Calculated properties

Al2Ba3GaIr3Sr3 [Cm, monoclinic] | SG4 | calculated band gap: 0.00 eV
Ni3P4PdTi3 [Pm, monoclinic] | r2SCAN | calculated band gap: 0.00 eV
AgTa [Pm-3m, cubic] | PBEsol | reflectance at 589 nm: 54.83 % | extinction coefficient at 589 nm: 3.109 | refractive index at 193 nm: 2.128
Ca3Rh [Pnma, orthorhombic] | TM (remark: doubtful: it includes the strain energy of another functional's geometry) | formation energy: -0.19 eV/atom
MoO4Sr [P2_1/c, monoclinic], (001) slab, 3.5 Å thick film | PBEsol | electron affinity: 2.82 eV
BrHPbSe [C2/m, monoclinic], neutral interstitial H, 24-atom supercell, elemental reference states | mBEEF (remark: doubtful: it includes the strain energy of another functional's geometry) | formation energy: 1.15 eV
GdSe2Tl [R-3m, rhombohedral], (11-20) slab, 8.3 Å thick film | HSEsol | calculated band gap: 2.03 eV
InSc4Se8Tl3 [R-3m, rhombohedral] | r2SCAN | volume: 26.0 Å³/atom